Calculated properties

At the r2SCAN ΔSCF on r2SCAN+rVV10 geometries level, a surface Cu atom (bonded to 8 Cu, and to Ru of the adsorbate; level with the adsorbate-free surface's top heavy atom; one of 3 alike) beside intact adsorbed Ru(EtCp)2 on bare Cu(100) (coverage 0.99 per nm²) (remark: its lab check passed, but had no case like this; partly dissociated, with a bond stretched by over 18%) shows a Cu 2p3/2 binding energy (referenced to the Fermi level, calibrated to one measured line) of 932.50 eV, a XPS chemical shift of Cu 2p3/2 from the substrate component of -0.30 eV, an initial-state Cu 2p3/2 chemical shift referenced to the substrate signal of -0.40 eV and a core-hole screening contribution to the Cu 2p3/2 BE shift relative to the substrate signal of 0.10 eV.
At the r2SCAN ΔSCF on r2SCAN+rVV10 geometries level, a surface Cu atom (bonded to O; 0.9 Å below the adsorbate-free surface's top heavy atom; one of 4 alike) beside reacted GaMe3 (split into C2H6Ga (on O) and CH3O (with O from the slab, with no bond to the surface)) on bare (111) face of Cu2O (adsorbed at a surface density of 0.81 × 10¹⁴ per cm²) (remark: its lab check passed, but had no case like this; another termination may be more stable; the surface is metastable, as it has a lower form; includes a rearrangement of the slab; its calibration, in a metal, may not carry over; other products may be lower; less sure for a transition metal in a compound) shows an EB(Cu 2p3/2) (adsorbate-free surface E_vac = 0, calibrated to one experimental line) of 937.41 eV.